formula  space group  method  net magnetic moment μ [μ_B/atom]
NaVO2  R-3m  r2SCAN+U  0.00
MoPO4  Cmcm  r2SCAN+U  0.00